Computed values

Q: What does r²SCAN+rVV10 give for the reaction Hf(NMe2)4 → Hf(NMe2)3* + NMe2* (Hf(NMe2)4 = tetrakis(dimethylamido)hafnium) at a full inhibitor layer of methanesulfonic acid (bound by MeSO3H → CH3SO3* + ½ H2; 5.4 per nm²) on clean copper (111) surface (1.48 nm² cell) (remark: the inhibitors move aside, over an unknown barrier; the reference layer relaxed to a lower form)?
A: The Bader charge of the reacting Cu atom at the transition state is 0.03 e, the Bader charge of the reacting Hf atom at the transition state is 2.57 e and the Bader charge of the reacting N atom at the transition state is -0.84 e.